Crystal	Space group	Case	Method	Formation energy with Fermi level in mid gap [eV]
Cu<sub>2</sub>InAlS<sub>4</sub>	I-4	aluminum on the indium site, in the growth environment that most promotes this defect	r²SCAN with HSE06 band edges	0.06